HSEsol predicts that In₂O₃ (P4̄m2, No. 115) has a calculated band-gap energy of 0.00 eV. Experimentally, In2O3 (cubic, Ia-3) has a band gap of 2.8 eV.
PET-OMAD-S (machine-learned potential) gives NbP (P6₃/mmc, No. 194) an elastic stiffness c44 of 196.4 GPa, a Hill-averaged Poisson ratio of 0.256, a polycrystalline P-wave velocity of 6.934 km/s, a transverse wave speed c_T in a polycrystalline solid of 3.973 km/s and a Θ_D (elastic) of 526.3 K.
PBEsol predicts that Ga₂Al₃N₃As₂ (Cm, No. 8) has a ρ of 4.701 g cm⁻³, a mean NN distance of 2.108 Å, an a of 5.414 Å, a cell length b of 3.165 Å, a unit-cell edge length c of 17.00 Å and a lattice parameter β (conventional cell) of 90.28 deg.
PW91 gives CuBa₂Se₃ (P6̄, No. 174) a density of states within about 0.2 eV of the Fermi energy of 0.910 states/eV per atom, a spin polarization ratio near the Fermi energy of -11.27 % and a largest local spin magnetic moment μ_spin of 0.163 μ_B.